{"compound": "CH₃C(C)C adsorbed on the Ru (0001) facet", "method": "r2SCAN+rVV10//rev-vdW-DF2", "remark": "the same calculation in rev-vdW-DF2 missed its lab check", "formation energy (against CH4(g) and H2(g)) [eV]": 3.98}
{"compound": "amorphous indium gallium zinc oxide (In:Ga:Zn = 1:3:6 in atomic ratio) with interstitial fluorine", "system": "fluoride site at q = -1, F–Zn bond lengths 2.00, 2.19 and 2.26 Å, EF at the CBM, referenced to ½F₂", "method": "DFT-HSE06", "remark": "a learned potential made the glass; not checked against measurements; one site in one model", "formation energy (charge -1) [eV]": -3.27}
{"compound": "CH3O adsorbed on Si-terminated hexagonal MoSi2(10-11)", "method": "rev-vdW-DF2", "remark": "this method missed its lab check", "formation energy (against CH4(g), H2O(g) and H2(g)) [eV]": -0.18}
{"compound": "fluorine substituting for oxygen in amorphous indium gallium oxide with In:Ga = 2:1", "system": "site-averaged, EF at the CBM, relative to ½F₂ and ½O₂", "method": "HSE06 (relaxed in HSE06)", "remark": "a learned potential made the glass; not checked against measurements; some of its traps are shallow in r2SCAN, and may ionise in a larger cell", "formation energy (charge -1) [eV]": 1.18}
{"compound": "CHC(C)O adsorbed on the Mo (321) facet", "method": "r2SCAN+rVV10//rev-vdW-DF2", "remark": "the same calculation in rev-vdW-DF2 missed its lab check", "formation energy (against CH4(g), H2O(g) and H2(g)) [eV]": 2.29}
{"compound": "cyclo[CH(SiCl)CHCHCHCH] on Ni-terminated δ-Ni₂Si(100) (axes b < a < c)", "method": "RPBE//rev-vdW-DF2", "remark": "the same calculation in rev-vdW-DF2 missed its lab check; some starts fell apart, so it may be short-lived", "formation energy (against HCl(g), SiH4(g), CH4(g) and H2(g)) [eV]": 4.78}
{"compound": "substitutional fluorine impurity (F_O) in amorphous In-Ga-Zn-O of composition In:Ga:Zn = 2:3:1", "system": "O site originally coordinated by two Ga (1.88, 2.02 Å), Zn (2.12 Å) and In (2.22 Å), EF at the CBM, referenced to ½F₂ and ½O₂", "method": "HSE06 (relaxed in HSE06)", "remark": "a learned potential made the glass; not checked against measurements; one site in one model", "formation energy (charge +1) [eV]": -0.40, "formation energy (charge -1) [eV]": 1.10}
{"compound": "CH₃O on CH₂CHCH₂-precovered Rh(111) (3.0 CH₂CHCH₂/nm²)", "system": "surface cell area 1.01 nm²", "method": "rev-vdW-DF2", "remark": "this method missed its lab check on clean surfaces", "formation energy (against CH4(g), H2O(g) and H2(g)) [eV]": 1.02, "change in adsorption energy from the clean surface (positive if weaker) [eV]": 0.18}
{"compound": "Rh(C2H4)(PF3)2 adsorbed on Al/Rh-terminated RhAl(110)", "method": "rev-vdW-DF2", "remark": "this method missed its lab check", "formation energy (against Rh(s), CH4(g), HF(g), PH3(g) and H2(g)) [eV]": -3.51}
{"compound": "Mo(CO)₅ adsorbed on the (110) facet of Mo₃Si with Si as the terminating layer", "method": "optB88-vdW//rev-vdW-DF2", "remark": "the same calculation in rev-vdW-DF2 missed its lab check; a bond is so stretched that an adsorbate may be little more than its pieces", "formation energy (against Mo(s), CH4(g), H2O(g) and H2(g)) [eV]": 7.29}
{"compound": "an O vacancy near the interface of amorphous Al2O3 on amorphous InGaZnO4", "system": "2.0 Å into the amorphous Al2O3 from interface 2, at a site bonded to 2 Al, Fermi level at the VBM of amorphous InGaZnO4, against O2 molecules", "method": "HISS", "remark": "one site in one model; not checked against measurements", "formation energy (charge +1) [eV]": 2.76, "formation energy (charge 0) [eV]": 6.32}
{"compound": "IrH(PF₃) adsorbate on IrSi(011) with Si termination, indexed with axes b < a < c", "method": "r2SCAN+rVV10//rev-vdW-DF2", "remark": "the same calculation in rev-vdW-DF2 missed its lab check", "formation energy (against Ir(s), HF(g), PH3(g) and H2(g)) [eV]": -3.65}
{"compound": "interstitial O in amorphous Ga-Zn oxide (Ga:Zn = 5:1)", "system": "at a site where it rests at charge 0 as a peroxide ion, with O bonded to Ga at 1.84 Å, and O bonded to Ga at 1.87 Å, Ga at 1.93 Å, Fermi level at the conduction band minimum, against ½O2", "method": "DFT-r2SCAN", "remark": "a learned potential made the glass; not checked against measurements, and a related check on crystals missed; one site in one model", "formation energy (charge 0) [eV]": 1.20, "formation energy (charge -2) [eV]": -1.65}
{"compound": "cyclo[C(CH₂CH₃)CH₂CH₂CHCH]/CsCl-type RuSi(110) (Ru/Si termination)", "method": "RPBE//rev-vdW-DF2", "remark": "the same calculation in rev-vdW-DF2 missed its lab check", "formation energy (against CH4(g) and H2(g)) [eV]": 7.99}
{"compound": "SiFI adsorbed on the (111) facet of CoSi₂ with Si as the terminating layer", "method": "optB88-vdW//rev-vdW-DF2", "remark": "the same calculation in rev-vdW-DF2 missed its lab check", "formation energy (against HF(g), SiH4(g), HI(g) and H2(g)) [eV]": -2.77}
{"compound": "an O vacancy near the interface of amorphous HfO2 on monolayer WSe2", "system": "4.2 Å into the amorphous HfO2 from interface 2, at a site bonded to 3 Hf, Fermi level at the VBM of monolayer WSe2, against O2 molecules", "method": "HSE06+D3(BJ)", "remark": "one site in one model; a nearby site is lower; a lower state of another sort isn't counted; a lower structure may be missing; not checked against measurements", "formation energy (charge +2) [eV]": 2.98}